When intermetallic RuCo2Ni (Cm) (strained +0.75% in shear between [100] and [010]) is calculated with PBEsol, the magnetic moment is 0.73 μB per atom. We ran PBEsol on intermetallic AuNiIn2 (P3m1) and found that its volume is 18.9 Å³ per atom.